Computed values

Within HSE06 on r²SCAN geometries, an In atom (bonded to 5 O; 2.99 Å from the defect) at interstitial H (charge +1; as a hydroxyl; nearest metals In at 2.6 Å, In at 2.8 Å, In at 2.9 Å, In at 3.0 Å and Ga at 3.1 Å) in amorphous oxide with a metal composition of In:Ga:Zn = 2:2:1 (remark: such values missed their lab check, which had only other elements; a learned potential made the glass) is found to have a C_Q (e²qQ/h) of ¹¹⁵In of -353 MHz.
Within HSE06 on r²SCAN geometries, an In atom (bonded to 6 O at 2.05 to 2.28 Å) in amorphous InGaZnO4 (cooled at 270 K/ps) (defect-free, quenched sample 4) (remark: such values missed their lab check, which had only other elements; a learned potential made the glass) is found to have a C_Q (e²qQ/h) of ¹¹⁵In of -259 MHz.
Within r2SCAN, an In atom (bonded to 5 O; 3.80 Å from the defect) at interstitial H (charge +1; as a hydroxyl; nearest metals Zn at 2.3 Å, Zn at 2.5 Å, Zn at 2.5 Å, In at 2.6 Å and Ga at 2.7 Å) in amorphous oxide with a metal composition of In:Ga:Zn = 1:1:4 (remark: such values missed their lab check, which had only other elements; a learned potential made the glass) is found to have a C_Q (e²qQ/h) of ¹¹⁵In of -269 MHz and an EFG tensor asymmetry of 0.63.
Within HSE06 on r²SCAN geometries, an In atom (bonded to 6 O; 2.89 Å from the defect) at interstitial H (charge +1; as a hydroxyl; nearest metals In at 2.4 Å, In at 2.8 Å, Zn at 2.8 Å, In at 2.8 Å and In at 2.9 Å) in amorphous oxide with a metal composition of In:Ga:Zn = 3:1:1 (remark: such values missed their lab check, which had only other elements; a learned potential made the glass) is found to have a C_Q (e²qQ/h) of ¹¹⁵In of 173 MHz.
Within LAK on r²SCAN geometries, an In atom (bonded to 5 O; 3.92 Å from the defect) at interstitial H (charge -1; as H on metal; nearest metals Zn at 1.6 Å, Zn at 1.7 Å, In at 2.7 Å, Zn at 2.7 Å and In at 2.8 Å) in In-Zn-O in the amorphous phase (In:Zn at. ratio 1:3) (remark: such values missed their lab check, which had only other elements; a learned potential made the glass; usually not the lowest form at this charge) is found to have a C_Q (e²qQ/h) of ¹¹⁵In of 258 MHz.
An In atom (bonded to 6 O at 2.05 to 2.31 Å) in amorphous-phase In2O3 (melt-quench model no. 4, without defects) was studied in r2SCAN (remark: such values missed their lab check, which had only other elements; a learned potential made the glass), where its C_Q (e²qQ/h) of ¹¹⁵In equals -173 MHz and its EFG tensor asymmetry equals 0.87.
Within HSE06 on r²SCAN geometries, an In atom (bonded to 5 O; to 6 O without the defect; 2.47 Å from the defect) at interstitial H (charge +1; as a hydroxyl; nearest metals In at 2.5 Å, In at 2.6 Å, Zn at 2.7 Å, In at 2.8 Å and Zn at 2.8 Å) in amorphous oxide with a metal composition of In:Ga:Zn = 1:1:2 (remark: such values missed their lab check, which had only other elements; a learned potential made the glass; the sign means little, as η is near 1) is found to have a C_Q (e²qQ/h) of ¹¹⁵In of -353 MHz.
An In atom (bonded to 7 O at 2.07 to 2.46 Å) in amorphous In-Ga oxide (In:Ga = 2:1) (defect-free, quenched sample 2) was studied in r2SCAN (remark: such values missed their lab check, which had only other elements; a learned potential made the glass), where its C_Q (e²qQ/h) of ¹¹⁵In equals -289 MHz and its EFG tensor asymmetry equals 0.36.
An In atom (bonded to 5 O; 3.89 Å from the defect) at an O vacancy holding one H (charge +1; as H on metal; the missing O was bonded to 3 In and 1 Zn; nearest metals Zn at 1.9 Å, In at 2.1 Å, In at 2.2 Å, In at 2.4 Å and In at 3.6 Å) in amorphous oxide with a metal composition of In:Ga:Zn = 4:1:1 was studied in LAK on r²SCAN geometries (remark: such values missed their lab check, which had only other elements; a learned potential made the glass), where its C_Q (e²qQ/h) of ¹¹⁵In equals -165 MHz.
An In atom (with a share of the trapped electrons; neighbours O at 2.10, 2.13 and 2.23 Å; nearest metal Zn at 2.61 Å; 4.19 Å from the defect) at an O vacancy holding one H (charge -1; as H on metal; the missing O was bonded to 3 In and 1 Zn; nearest metals In at 2.2 Å, In at 2.2 Å, Zn at 2.3 Å, In at 2.3 Å and Ga at 3.2 Å) in amorphous oxide with a metal composition of In:Ga:Zn = 4:2:3 was studied in r2SCAN (remark: such values missed their lab check, which had only other elements; a learned potential made the glass; it may ionize in a larger cell; metals trap two of the electrons, and in HSE06 such forms are almost never as stable as charge +1), where its C_Q (e²qQ/h) of ¹¹⁵In equals -244 MHz and its EFG tensor asymmetry equals 0.81.
An In atom (bonded to 5 O; to 6 O without the defect; 2.45 Å from the defect) at an O vacancy (charge +2; the missing O was bonded to 2 In and 1 Zn; nearest metals Zn at 2.1 Å, In at 2.4 Å, In at 2.4 Å, Zn at 3.0 Å and In at 3.3 Å) in amorphous oxide with a metal composition of In:Ga:Zn = 5:1:6 was studied in LAK on r²SCAN geometries (remark: such values missed their lab check, which had only other elements; a learned potential made the glass; includes a lasting rearrangement of the glass), where its C_Q (e²qQ/h) of ¹¹⁵In equals 130 MHz.
Within HSE06 on r²SCAN geometries, an In atom (bonded to 6 O; 3.62 Å from the defect) at an O vacancy holding one H (charge -1; as H on metal; the missing O was bonded to 3 In and 1 Ga; nearest metals Ga at 1.3 Å, In at 1.7 Å, In at 2.6 Å, In at 2.6 Å and In at 3.7 Å) in In-Ga-O in the amorphous phase (In:Ga at. ratio 3:1) (remark: such values missed their lab check, which had only other elements; a learned potential made the glass; metals trap two of the electrons, and in HSE06 such forms are almost never as stable as charge +1) is found to have a C_Q (e²qQ/h) of ¹¹⁵In of -129 MHz.